formula, space group, case, method, remark, vacuum work function [eV], lab value
disilicon carbide (Si2C), I-4m2, "(100) surface, 4.9 Å thick", HSE06, doubtful, 5.27, -
molybdenum (Mo), Pm-3n, "(001) surface, 5.6 Å thick", HSE06, -, 4.07, "Mo (Im-3m): work function 4.5 eV (single crystal, (001) face, thermionic emission)"
vanadium metal (V), Im-3m, "(0001) surface, 10.6 Å thick", r2SCAN, -, 3.91, "V (bcc, Im-3m): work function 4.3 eV (photoelectric emission)"
CaInN, P4/nmm, "(100) surface, 10.9 Å film", PBEsol, -, 3.12, -
divanadium trisulfide (V2S3), R-3c, "(10-11) surface, 4.6 Å thick", PBEsol, -, 5.18, -
FeCo2Ni2, R3m, "(11-20) surface, 4.9 Å film", r2SCAN, -, 4.34, -
Al4CoNi2(0001) surface, R-3m, 6.5 Å thick, rev-vdW-DF2, -, 4.61, -
trisilver tetroxide (Ag3O4), -, "(010) film, approximately 9 Å thick, with S on the outermost O sites", PBEsol, -, 5.75, -
Nb8Pt, -, "(110) film, ca. 14 Å thick", SOGGA, -, 4.58, -
Pt3SSe2Te3, Cm, "sheet, 2L", HSE06, doubtful, 5.60, -
ZrCd3, Pm-3m, "(111) surface, 10.0 Å film", r2SCAN, -, 3.96, -
tin monoarsenide (SnAs), -, "(110) film, approximately 12 Å thick, with Ge on the outermost Sn sites", r2SCAN, -, 4.94, -